Computed values

We ran PBE0-D3(BJ)//ωB97X-D3(BJ) on the gas-phase ion-pair formation e⁻ + GeMe3(CH2Ph) → GeMe2(CH2Ph)⁺ + CH3⁻ + e⁻ (remark: not checked against measurements) and found that its thermochemical threshold at 0 K is 9.35 eV. When gaseous HfCpF (name: (cyclopentadienyl)fluorohafnium) is calculated with ωB97M-V//ωB97X-D3(BJ) (remark: not checked against measurements; spin-contaminated), the adiabatic ionisation energy is 6.53 eV, the EA_v is 0.50 eV, the AEA is 0.53 eV and the VDE (anion) is 0.56 eV. When MeNH2 adsorbed on hydroxylated α-Al2O3(0001), with 15.3 bridging OH per nm² (not dissociated, surface concentration 0.73E14 cm-2) is calculated with r²SCAN+rVV10, the minimum H-bond length, surface O-H···N (H···acceptor distance) is 1.92 Å, the maximum change in N–H bond length upon adsorption is 0.009 Å, the maximum change in C–N bond length upon adsorption is 0.001 Å and the maximum change in C–H bond length upon adsorption is 0.001 Å. When SiC adspecies on the Si termination of tetragonal WSi2(112) is calculated with rev-vdW-DF2 (remark: the surface itself rearranges), the Bader charge on the adsorbate (net) is -1.57 e, the change in work function due to adsorption of one adsorbate per 1.24 nm² is 0.13 eV and the highest-frequency harmonic mode of the adsorbate is 785 cm-1. We ran r²SCAN ΔSCF on a Ga atom (neighbours O at 1.86, 1.93, 1.95, 1.96 and 2.00 Å; nearest metal Ga at 2.81 Å; 2.33 Å from the defect) at interstitial H (charge +1; as a hydroxyl; nearest metals Ga at 2.3 Å, Ga at 2.3 Å, Ga at 2.8 Å, Ga at 2.8 Å and Ga at 3.2 Å) in a-Ga2O3 (remark: not checked against measurements; a learned potential made the glass; without the cell's charged background, about 0.2 eV higher per unit of positive charge) and found that its Ga 2p BE shift vs. mean Ga BE of the defect-free film is 0.54 eV. We ran B2GP-PLYP-D3(BJ)//ωB97X-D3(BJ) on electron-impact ion-pair formation from gas-phase MoCl(CO)4 producing MoCl(CO)3⁻ and CO⁺ (remark: not checked against measurements) and found that its thermochemical threshold at 0 K is 11.42 eV. When Sb adatom on a free-standing 1H-NbS2 monolayer with a V_S2 column vacancy (top and bottom S of the same column missing) (as adsorbed) is calculated with rev-vdW-DF2, the Bader partial charge of antimony is 0.17 e, the atomic moment of antimony by Hirshfeld analysis is 0.00 μ_B, the total magnetisation is 0 μ_B and the nearest-neighbor Sb–Nb distance is 2.93 Å. When Cl on O's site in amorphous In-Ga-Zn oxide (In:Ga:Zn = 3:1:1) (at an O site originally bonded to Ga at 1.87 Å, In at 2.18 Å, In at 2.25 Å, In at 2.30 Å) is calculated with r²SCAN (remark: a learned potential made the glass; not checked against measurements; one site in one model), the incorporation energy of ½Cl2 into the O vacancy (initial charge 0, final charge +1, Fermi energy at the CBM, negative if exothermic) is -1.72 eV and the incorporation energy of ½Cl2 into the O vacancy (initial charge +2, final charge +1, Fermi energy at the CBM, negative if exothermic) is -1.41 eV.